DFT results

Calculations on CsBiTeO₆ (space group #149) with r²SCAN yield a Cs 5p orbital occupancy per atom of 6.0, a band center ε_5p − E_VBM of occupied Cs states of -5.16 eV, a Bi 6s orbital occupancy per atom of 1.0, a band center ε_6s − E_VBM of occupied Bi states of -8.59 eV, a Bi 6p orbital occupancy per atom of 1.1 and a band center ε_6p − E_VBM of occupied Bi states of -3.60 eV.

With r2SCAN+rVV10, we obtain for C5H8O3S2 (space group P21/c) a C 2p orbital occupancy per atom of 2.6, a band center ε_2p − E_VBM of occupied C states of -5.28 eV, a H 1s orbital occupancy per atom of 0.6, a band center ε_1s − E_VBM of occupied H states of -5.49 eV, an O 2p orbital occupancy per atom of 4.5 and a band center ε_2p − E_VBM of occupied O states of -4.69 eV.